Compound; System; Theory; Remark; Transition-state energy relative to the isolated neutral dangling bond and gas-phase NH₃ [eV]
silicon dangling bond with three oxygen back bonds near the interface between SiO₂ and Si(001) (model 3); 3.6 Å into the amorphous SiO2 from interface 2, total charge 0, reaction: Si• + NH3 → Si-NH2 + H; hybrid DFT (HSE06); "one path at one site in one model; the bonds that change differ from those named; not checked against measurements"; 0.36
near-interface Si dangling bond with one Si–Si and two Si–O back bonds in a stack of SiO₂ on Si₀.₇₅Ge₀.₂₅(110) coherently strained to Si; 1.4 Å into the amorphous SiO2 from interface 1, total charge 0, reaction: Si• + NH3 → Si-NH2 + H; hybrid DFT (HSE06); "one path at one site in one model; the released atom ends up bonded, not free; an end point may not be fully relaxed; more than one step, with one saddle converged; not checked against measurements"; 0.68